r²SCAN gives AuInS2 (Pna21) (remark: doubtful: two programs disagree under PBEsol) an extinction coefficient at 589 nm of 0.002.
rev-vdW-DF2 gives As4Se2S3 (C2/c) (-3.6% uniaxial strain along [100], other dimensions held) (remark: doubtful) an extinction coefficient at 589 nm of 1.742.
GGA-PBEsol gives Ta4NbGa3 (I4/mmm) (remark: doubtful: two programs disagree under PBEsol) an extinction coefficient at 589 nm of 3.503.
r2SCAN+D3(BJ) predicts that Ag2HgSnS2Se2 (Amm2) (remark: doubtful) has an extinction coefficient at 589 nm of 0.819.
rev-vdW-DF2 predicts that PbS (Cmcm) (at 2 GPa) (remark: doubtful) has an extinction coefficient at 589 nm of 1.350.
GGA-PBEsol gives ordered Ga₀.₈Al₀.₂P₀.₄As₀.₆ (Imm2) (-1.2% biaxial strain parallel to (010)) (remark: doubtful) an extinction coefficient at 589 nm of 0.382.
GW (G0W0 from r2SCAN) predicts that ordered W₀.₇₅Mo₀.₂₅O₃ (I4mm) (remark: doubtful) has an extinction coefficient at 589 nm of 0.088.
mBJ gives VSn₂In₃Ca₃O₁₄ (P321) (remark: doubtful) an extinction coefficient at 589 nm of 0.000.
GGA-PBEsol predicts that bcc elemental chromium (-1% biaxial strain parallel to (001)) (remark: doubtful: two programs disagree under PBEsol) has an extinction coefficient at 589 nm of 4.188 and an extinction coefficient at 193 nm of 1.965.
GGA-PBEsol gives InNi₄Lu₂Si₃ (P-4m2) (remark: doubtful) an extinction coefficient at 589 nm of 2.720.
GGA-PBEsol gives ordered Mg₀.₂₅Hg₀.₇₅Se₀.₇₅Te₀.₂₅ (Pmm2) (remark: doubtful: two programs disagree under PBEsol) an extinction coefficient at 589 nm of 2.134.
r²SCAN predicts that CuAgTeO₄ (I-4) (remark: doubtful: two programs disagree under PBEsol) has an extinction coefficient at 589 nm of 0.481.
GGA-PBEsol predicts that CoMn₅ (P-62m) (remark: doubtful: two programs disagree under PBEsol) has an extinction coefficient at 589 nm of 6.056, a refractive index at 193 nm of 0.906 and an extinction coefficient at 193 nm of 2.056.
GGA-PBEsol gives ditantalum boride (Ta₂B) (I4/mcm) (+4.5% biaxial strain parallel to (001)) (remark: doubtful: two programs disagree under PBEsol) an extinction coefficient at 589 nm of 2.585.
r²SCAN predicts that TlSnAgS₃ (Cmcm) (-0.8% biaxial strain parallel to (001)) (remark: doubtful) has an extinction coefficient at 589 nm of 0.650.
r²SCAN predicts that Al₅Co₂Ru₃ (P2/m) (remark: doubtful: two programs disagree under PBEsol) has an extinction coefficient at 589 nm of 2.389.
GGA-PBEsol gives ordered Cd₀.₈Zn₀.₂S (I-4m2) (-1.6% biaxial strain parallel to (001)) (remark: doubtful) an extinction coefficient at 589 nm of 0.264.
GGA-PBEsol predicts that rubidium hexafluoroiridate(V) (RbIrF₆) (R-3m) has an extinction coefficient at 589 nm of 0.001.
GGA-PBEsol predicts that BiSn₂Cu₆Sb (P-6m2) (remark: doubtful) has an extinction coefficient at 589 nm of 4.624.
r²SCAN predicts that A15 trimolybdenum silicide (Pm-3n) (+3% biaxial strain parallel to (001)) (remark: doubtful: two programs disagree under PBEsol) has an extinction coefficient at 589 nm of 3.713.
r²SCAN gives Pt5Ni (Cmmm) (remark: doubtful: two programs disagree under PBEsol) an extinction coefficient at 589 nm of 5.000.
r²SCAN predicts that AgCo₂Nb (Fm-3m) (remark: doubtful: two programs disagree under PBEsol) has an extinction coefficient at 589 nm of 3.414 and an extinction coefficient at 193 nm of 1.877.
TASK predicts that PbGe₂Si₅ (Pmm2) (2 GPa) (remark: doubtful) has an extinction coefficient at 589 nm of 0.303.
HSE gives CdHg3MgSe5 (Imm2) (at 4.5 GPa) (remark: doubtful) an extinction coefficient at 589 nm of 0.449 and a refractive index at 193 nm of 2.345.
HLE16 gives CsBrI6 (R-3m) (remark: doubtful) an extinction coefficient at 589 nm of 0.606.
r²SCAN predicts that TiP-type HfAs (remark: doubtful: two programs disagree under PBEsol) has an extinction coefficient at 589 nm of 3.081.
r²SCAN predicts that RhTa (Pm-3m) (using the ScRh cell parameters) has an extinction coefficient at 589 nm of 1.530 and a refractive index at 193 nm of 1.201.
GGA-PBEsol gives Pb2FeTaO6 (P4/mmm) (-3.6% biaxial strain in the (110) plane) (remark: not the ground state; doubtful: two programs disagree under PBEsol) an extinction coefficient at 589 nm of 0.630.
r2SCAN+D4 predicts that CdLi₄N₂ (C2/m) (-1.2% biaxial strain parallel to (0001)) (remark: doubtful) has an extinction coefficient at 589 nm of 0.251.
HSE predicts that ordered Sr₀.₅Ca₀.₅Te₂ (P4/nbm) (remark: doubtful: two programs disagree under PBEsol) has an extinction coefficient at 589 nm of 0.093.
GGA-PBEsol gives Mg2GeO4 (C2/m) (on the lattice of Mg2SnO4) an extinction coefficient at 589 nm of 0.000.
GGA-PBEsol gives ordered In₀.₈Al₀.₂P₀.₈Sb₀.₂ (Imm2) (+1.5% biaxial strain parallel to (001)) (remark: doubtful) an extinction coefficient at 589 nm of 0.794.